Simulation summary

Q: What does r²SCAN+rVV10 give for an unsupported (210) nanosheet comprising 3 cationic layers of antipolar Pbca-Hf₀.₅Zr₀.₅O₂ (clean slab, Hf and Zr on alternating planes, indexed to a 10.0 × 5.2 × 5.1 Å bulk cell) (remark: not checked against measurements; it may have no barrier to the lower form; only metastable; the k-mesh can miss a band edge)?
A: The ionisation potential averaged over the two faces is 5.24 eV, the E_vac − E_CBM averaged over both faces is 1.87 eV and the calculated bandgap (counting any surface states) is 3.4 eV.

Task: estimate the r²SCAN+rVV10 result for an unsupported (100) nanosheet comprising 6 cationic layers of antipolar Pbca-HfO₂ (planes indexed using lattice constants 10.0, 5.2, 5.0 Å, after adsorption of 2 HCl on each face of the 26 Å² cell) (remark: the same calculation in HSE06 missed its lab check; sensitive to the arrangement of H; the k-mesh can miss a band edge).
Answer: depth of the bulk valence band maximum below the average of the two surface vacuum levels 8.88 eV

Q: What does r²SCAN+rVV10 give for a free-standing (101) slab of tetragonal (P42/nmc) ZrO₂ with 5 cation layers (Miller indices refer to a 3.6 × 3.6 × 5.2 Å cell, 2×1 supercell, clean surfaces) (remark: not checked against measurements; the k-mesh can miss a band edge)?
A: The ionisation potential averaged over the two faces is 7.15 eV, the E_vac − E_CBM averaged over both faces is 2.92 eV and the calculated bandgap (counting any surface states) is 4.2 eV.